Compound  Case  Functional  Remark  Initial-state Zn 1s binding-energy shift (relative to its element's mean in the defect-free film) [eV]  Initial-state Zn 1s binding-energy shift (relative to the same atom without the defect) [eV]
a-Ga-Zn-O (cation ratio Ga:Zn = 1:2)  Zn atom (bonded to 4 O; 3.15 Å from the defect) at an O vacancy (charge +2; the missing O was bonded to 1 Ga and 2 Zn; nearest metals Zn at 2.3 Å, Zn at 2.6 Å, Ga at 2.9 Å, Zn at 3.1 Å and Zn at 3.1 Å)  DFT (r2SCAN)  not checked against measurements; a learned potential made the glass; without the cell's charged background, about 0.2 eV higher per unit of positive charge; with the core hole its sign may differ  -0.06  -0.07